Simulation summary

Task: estimate the vdW-DF2 result for HCOOH adsorbed on bare Co(0001) (coverage 1.19 per nm², intact).
Answer: shortest bond from adsorbate O to surface Co 2.19 Å